RhFe3Zr2 [P63/mmc] by DFT (r2SCAN) => electronic density of states at the Fermi level N(E_F) 0.76 per eV per atom
Zn2Ag3Ca [Cmcm] by DFT (r2SCAN) => electronic density of states at the Fermi level N(E_F) 0.37 per eV per atom
Au3IrSr6 [P21/c] by DFT (r2SCAN) => electronic density of states at the Fermi level N(E_F) 0.40 per eV per atom
YCu2AgP2 [P-3m1] by DFT (r2SCAN) => electronic density of states at the Fermi level N(E_F) 0.085 per eV per atom